formula & symmetry & system & theory & result \\
\hline
wurtzite AlN & P63mc & Be on Al's site next to Sc on Al's site, charge 0, spin 1/2, about C1 symmetry & PBEsol on HSE06 geometries & spin population summed over all Al atoms 0.02 electrons; spin population summed over all Be atoms 0.01 electrons; spin population summed over all N atoms 0.97 electrons; spin population summed over all Sc atoms 0.00 electrons \\
α-aluminum oxide & R3̄c & Pt-on-Al substitution, charge -1, spin 1, about C3 symmetry & r2SCAN on HSE06 geometries & spin population summed over all Al atoms 0.00 electrons; spin population summed over all O atoms 0.67 electrons; spin population summed over all Pt atoms 1.33 electrons \\